Simulation summary

formula & system & theory & remark & result \\
\hline
In-Ga-Zn oxide (amorphous, 5:1:3 metal atomic ratio) & O atom (neighbours Zn at 1.99 Å (which has 4 O), In at 2.13 Å (6 O), In at 2.21 Å (5 O), In at 2.31 Å (6 O)), melt-quench model no. 2, without defects, 1 eV smearing, energy calibration from the experimental ZnO peak position & r2SCAN with half a core hole & not checked against measurements; a learned potential made the glass & O K-edge σ$_{abs}$ at peak 1 of 2 1.08 Mb; maximum cross-section σ$_{max}$ of O K-edge absorption peak 2 of 2 1.03 Mb \\
In-Ga-Zn oxide (amorphous, 2:1:1 metal atomic ratio) & O atom (of a hydroxyl; neighbours Ga at 1.89 Å (which has 4 O), Zn at 2.04 Å (5 O); H at 1.005 Å; 1.0 Å from the defect) at interstitial H (charge +1; as a hydroxyl; nearest metals Zn at 2.3 Å, Ga at 2.4 Å, Zn at 2.9 Å, Zn at 3.0 Å and In at 3.0 Å), convolved with a 1 eV broadening function, energies calibrated on the observed peak of ZnO & LAK with a full core hole on r2SCAN geometries & not checked against measurements; a learned potential made the glass; the structure isn't a minimum in HSE06 & O K-edge σ$_{abs}$ at peak 1 of 4 0.84 Mb; maximum cross-section σ$_{max}$ of O K-edge absorption peak 2 of 4 1.06 Mb; peak absorption cross section σ$_{peak}$ at the oxygen K edge (3rd peak out of 4) 1.03 Mb; peak absorption cross section σ$_{peak}$ at the oxygen K edge (4th peak out of 4) 0.34 Mb \\
low-density non-crystalline InGaZnO$_{4}$ (mass density 5.24 g/cm³) & O atom (neighbours Ga at 1.81 Å (which has 4 O), Ga at 1.87 Å (4 O), In at 2.23 Å (6 O)), melt-quench model no. 3, without defects, 1 eV smearing, energy calibration from the experimental ZnO peak position & r2SCAN with a full core hole & not checked against measurements; a learned potential made the glass & O K-edge σ$_{abs}$ at peak 1 of 2 1.14 Mb; maximum cross-section σ$_{max}$ of O K-edge absorption peak 2 of 2 0.39 Mb \\
non-crystalline In-Zn oxide of metal composition In:Zn = 1:3 & O atom (neighbours Zn at 1.95 Å (which has 4 O), Zn at 2.00 Å (4 O), Zn at 2.03 Å (4 O), Zn at 2.10 Å (4 O)), melt-quench model no. 4, without defects, 1 eV smearing, energy calibration from the experimental ZnO peak position & r2SCAN with a full core hole & not checked against measurements; a learned potential made the glass & O K-edge σ$_{abs}$ at peak 1 of 2 1.35 Mb; maximum cross-section σ$_{max}$ of O K-edge absorption peak 2 of 2 0.62 Mb \\
amorphous In-Ga-Zn oxide (In:Ga:Zn = 1:1:4) & O atom (neighbours Zn at 1.92 Å (which has 4 O), Zn at 2.00 Å (4 O), Zn at 2.01 Å (4 O), Zn at 2.05 Å (4 O); 2.42 Å from the defect) at an O vacancy (charge +2; the missing O was bonded to 1 Ga and 3 Zn; nearest metals Zn at 2.2 Å, Zn at 2.4 Å, Ga at 2.4 Å, Zn at 2.6 Å and Ga at 3.1 Å), 1 eV broadening, energy scale calibrated to ZnO's measured peak & r2SCAN with a full core hole & not checked against measurements; a learned potential made the glass & O K-edge σ$_{abs}$ at peak 1 of 3 1.19 Mb; maximum cross-section σ$_{max}$ of O K-edge absorption peak 2 of 3 0.70 Mb; peak absorption cross section σ$_{peak}$ at the oxygen K edge (3rd peak out of 3) 0.44 Mb \\
In-Ga-Zn oxide (amorphous, 4:1:1 metal atomic ratio) & O atom (neighbours Zn at 1.97 Å (which has 4 O), In at 2.17 Å (5 O), In at 2.25 Å (6 O), In at 2.33 Å (6 O)), melt-quench model no. 1, without defects, 1 eV smearing, energy calibration from the experimental ZnO peak position & r2SCAN with a full core hole & not checked against measurements; a learned potential made the glass & O K-edge σ$_{abs}$ at peak 1 of 4 1.03 Mb; maximum cross-section σ$_{max}$ of O K-edge absorption peak 2 of 4 0.88 Mb; peak absorption cross section σ$_{peak}$ at the oxygen K edge (3rd peak out of 4) 0.53 Mb; peak absorption cross section σ$_{peak}$ at the oxygen K edge (4th peak out of 4) 0.38 Mb \\
glassy In$_{2}$O$_{3}$ & O atom (neighbours In at 2.10 Å (which has 5 O), In at 2.17 Å (5 O), In at 2.27 Å (5 O), In at 2.39 Å (6 O); 2.72 Å from the defect) at an O vacancy (charge 0; the missing O was bonded to 4 In; nearest metals In at 2.0 Å, In at 2.0 Å, In at 2.4 Å, In at 2.7 Å and In at 4.0 Å), convolved with a 1 eV broadening function, energies calibrated on the observed peak of ZnO & LAK with a full core hole on r2SCAN geometries & not checked against measurements; a learned potential made the glass; it may ionize in a larger cell & O K-edge σ$_{abs}$ at peak 1 of 3 1.14 Mb; maximum cross-section σ$_{max}$ of O K-edge absorption peak 2 of 3 0.62 Mb; peak absorption cross section σ$_{peak}$ at the oxygen K edge (3rd peak out of 3) 0.36 Mb \\
In-Ga-Zn oxide (amorphous, 1:1:2 metal atomic ratio) & O atom (of a hydroxyl; neighbours Zn at 2.03 Å (which has 4 O), Zn at 2.07 Å (4 O), In at 2.27 Å (6 O); H at 0.988 Å; 0.99 Å from the defect) at interstitial H (charge +1; as a hydroxyl; nearest metals Zn at 2.2 Å, Zn at 2.5 Å, Zn at 2.5 Å, In at 2.7 Å and Zn at 3.1 Å), convolved with a 1 eV broadening function, energies calibrated on the observed peak of ZnO & r2SCAN with a full core hole & not checked against measurements; a learned potential made the glass & cross-section at the top of the only O K-edge NEXAFS peak 1.33 Mb \\
In-Ga-Zn oxide (amorphous, 3:1:2 metal atomic ratio) & O atom (neighbours Zn at 2.07 Å (which has 4 O), In at 2.15 Å (5 O), In at 2.20 Å (5 O), In at 2.25 Å (5 O); 3.34 Å from the defect) at an O vacancy (charge +2; the missing O was bonded to 3 In and 1 Zn; nearest metals Zn at 1.9 Å, In at 1.9 Å, In at 2.6 Å, In at 2.9 Å and In at 3.0 Å), convolved with a 1 eV broadening function, energies calibrated on the observed peak of ZnO & LAK with a full core hole on r2SCAN geometries & not checked against measurements; a learned potential made the glass & O K-edge σ$_{abs}$ at peak 1 of 3 1.49 Mb; maximum cross-section σ$_{max}$ of O K-edge absorption peak 2 of 3 0.74 Mb; peak absorption cross section σ$_{peak}$ at the oxygen K edge (3rd peak out of 3) 0.39 Mb \\
In-Ga-Zn oxide (amorphous, 10:1:1 metal atomic ratio) & O atom (neighbours In at 2.10 Å (which has 5 O), In at 2.10 Å (5 O), In at 2.19 Å (6 O)), melt-quench model no. 2, without defects, 1 eV smearing, energy calibration from the experimental ZnO peak position & r2SCAN with half a core hole & not checked against measurements; a learned potential made the glass & O K-edge σ$_{abs}$ at peak 1 of 4 0.83 Mb; maximum cross-section σ$_{max}$ of O K-edge absorption peak 2 of 4 0.85 Mb; peak absorption cross section σ$_{peak}$ at the oxygen K edge (3rd peak out of 4) 1.17 Mb; peak absorption cross section σ$_{peak}$ at the oxygen K edge (4th peak out of 4) 0.36 Mb \\
amorphous In-Ga-Zn oxide (In:Ga:Zn = 1:2:1) & O atom (neighbours Ga at 1.85 Å (which has 4 O), Ga at 1.85 Å (4 O), Ga at 2.04 Å (6 O); 2.68 Å from the defect) at an O vacancy (charge +2; the missing O was bonded to 2 In and 1 Ga; nearest metals In at 2.4 Å, Ga at 2.6 Å, Ga at 2.8 Å, In at 3.0 Å and Ga at 3.2 Å), 1 eV broadening, energy scale calibrated to ZnO's measured peak & r2SCAN with a full core hole & not checked against measurements; a learned potential made the glass & O K-edge σ$_{abs}$ at peak 1 of 3 1.42 Mb; maximum cross-section σ$_{max}$ of O K-edge absorption peak 2 of 3 0.59 Mb; peak absorption cross section σ$_{peak}$ at the oxygen K edge (3rd peak out of 3) 0.57 Mb \\
non-crystalline In-Ga oxide of metal composition In:Ga = 1:1 & O atom (neighbours Ga at 1.83 Å (which has 5 O), In at 2.09 Å (6 O), In at 2.24 Å (6 O)), melt-quench model no. 4, without defects, 1 eV smearing, energy calibration from the experimental ZnO peak position & r2SCAN with half a core hole & not checked against measurements; a learned potential made the glass & O K-edge σ$_{abs}$ at peak 1 of 3 0.89 Mb; maximum cross-section σ$_{max}$ of O K-edge absorption peak 2 of 3 1.01 Mb; peak absorption cross section σ$_{peak}$ at the oxygen K edge (3rd peak out of 3) 0.45 Mb \\
In-Ga-Zn oxide (amorphous, 2:1:2 metal atomic ratio) & O atom (neighbours Ga at 1.85 Å (which has 4 O), Ga at 1.93 Å (5 O), In at 2.23 Å (5 O); 2.57 Å from the defect) at an O vacancy (charge 0; the missing O was bonded to 1 In, 1 Ga and 1 Zn; nearest metals Zn at 1.7 Å, In at 1.8 Å, Ga at 2.4 Å, Zn at 2.9 Å and In at 3.2 Å), convolved with a 1 eV broadening function, energies calibrated on the observed peak of ZnO & r2SCAN with a full core hole & not checked against measurements; a learned potential made the glass & O K-edge σ$_{abs}$ at peak 1 of 4 1.22 Mb; maximum cross-section σ$_{max}$ of O K-edge absorption peak 2 of 4 0.77 Mb; peak absorption cross section σ$_{peak}$ at the oxygen K edge (3rd peak out of 4) 0.56 Mb; peak absorption cross section σ$_{peak}$ at the oxygen K edge (4th peak out of 4) 0.49 Mb \\
non-crystalline In-Ga oxide of metal composition In:Ga = 3:1 & O atom (neighbours Ga at 1.78 Å (which has 4 O), In at 2.06 Å (6 O), In at 2.08 Å (5 O)), melt-quench model no. 4, without defects, 1 eV smearing, energy calibration from the experimental ZnO peak position & LAK with a full core hole on r2SCAN geometries & not checked against measurements; a learned potential made the glass & O K-edge σ$_{abs}$ at peak 1 of 3 0.99 Mb; maximum cross-section σ$_{max}$ of O K-edge absorption peak 2 of 3 0.65 Mb; peak absorption cross section σ$_{peak}$ at the oxygen K edge (3rd peak out of 3) 0.46 Mb \\
In-Ga-Zn oxide (amorphous, 5:1:6 metal atomic ratio) & O atom (neighbours Zn at 1.90 Å (which has 4 O), Zn at 1.91 Å (4 O), Zn at 1.98 Å (4 O)), melt-quench model no. 3, without defects, 1 eV smearing, energy calibration from the experimental ZnO peak position & LAK with a full core hole on r2SCAN geometries & not checked against measurements; a learned potential made the glass & O K-edge σ$_{abs}$ at peak 1 of 2 1.00 Mb; maximum cross-section σ$_{max}$ of O K-edge absorption peak 2 of 2 0.49 Mb \\
In-Ga-Zn oxide (amorphous, 1:3:6 metal atomic ratio) & O atom (neighbours Zn at 1.98 Å (which has 4 O), Zn at 2.01 Å (3 O), Zn at 2.03 Å (4 O), In at 2.09 Å (4 O)), melt-quench model no. 1, without defects, 1 eV smearing, energy calibration from the experimental ZnO peak position & r2SCAN with half a core hole & not checked against measurements; a learned potential made the glass & O K-edge σ$_{abs}$ at peak 1 of 2 1.36 Mb; maximum cross-section σ$_{max}$ of O K-edge absorption peak 2 of 2 0.51 Mb \\
glassy Ga$_{2}$O$_{3}$ & O atom (neighbours Ga at 1.85 Å (which has 4 O), Ga at 1.85 Å (5 O), Ga at 2.08 Å (6 O)), melt-quench model no. 1, without defects, 1 eV smearing, energy calibration from the experimental ZnO peak position & LAK with a full core hole on r2SCAN geometries & not checked against measurements; a learned potential made the glass & O K-edge σ$_{abs}$ at peak 1 of 3 1.49 Mb; maximum cross-section σ$_{max}$ of O K-edge absorption peak 2 of 3 0.66 Mb; peak absorption cross section σ$_{peak}$ at the oxygen K edge (3rd peak out of 3) 0.39 Mb \\
In-Ga-Zn oxide (amorphous, 1:3:2 metal atomic ratio) & O atom (neighbours Ga at 1.93 Å (which has 4 O), Ga at 1.96 Å (3 O), Ga at 2.01 Å (4 O), In at 2.41 Å (5 O); 2.36 Å from the defect) at an O vacancy (charge 0; the missing O was bonded to 3 Ga; nearest metals Ga at 1.4 Å, Ga at 1.7 Å, Ga at 2.1 Å, Ga at 3.5 Å and Ga at 3.5 Å), convolved with a 1 eV broadening function, energies calibrated on the observed peak of ZnO & LAK with a full core hole on r2SCAN geometries & not checked against measurements; a learned potential made the glass & O K-edge σ$_{abs}$ at peak 1 of 3 1.30 Mb; maximum cross-section σ$_{max}$ of O K-edge absorption peak 2 of 3 0.97 Mb; peak absorption cross section σ$_{peak}$ at the oxygen K edge (3rd peak out of 3) 0.77 Mb \\
In-Ga-Zn oxide (amorphous, 4:2:3 metal atomic ratio) & O atom (neighbours Zn at 1.99 Å (which has 4 O), In at 2.20 Å (5 O), In at 2.21 Å (6 O), In at 2.28 Å (6 O)), melt-quench model no. 4, without defects, 1 eV smearing, energy calibration from the experimental ZnO peak position & r2SCAN with half a core hole & not checked against measurements; a learned potential made the glass & O K-edge σ$_{abs}$ at peak 1 of 3 0.92 Mb; maximum cross-section σ$_{max}$ of O K-edge absorption peak 2 of 3 0.78 Mb; peak absorption cross section σ$_{peak}$ at the oxygen K edge (3rd peak out of 3) 1.25 Mb \\
non-crystalline In-Zn oxide of metal composition In:Zn = 1:1 & mean spectrum of 8 random O atoms, melt-quench model no. 2, without defects, 1 eV smearing, energy calibration from the experimental ZnO peak position & r2SCAN with half a core hole & not checked against measurements; a learned potential made the glass & O K-edge σ$_{abs}$ at peak 1 of 2 0.93 Mb; maximum cross-section σ$_{max}$ of O K-edge absorption peak 2 of 2 0.95 Mb \\